Calculated properties

We ran r2SCAN+rVV10 on a surface N atom (bonded to H and Si, and to Hf of the adsorbate; accepting an H bond from N; 0.1 Å above the adsorbate-free surface's top heavy atom) beside the adsorbed product of the step N-H* + Hf(NEtMe)4 → N-Hf(NEtMe)3* + HNEtMe on β-Si3N4(0001) with 6.0 NH2 and 6.0 NH per nm² (coverage 0.67 per nm²) (remark: the product may have lower forms) and found that its N-H bond distance is 1.01 Å, its N-Si bond distance is 1.71 Å, its N–Hf(ads) bond length is 2.11 Å and its H···A contact length of the accepted hydrogen bond (D = N) is 2.22 Å.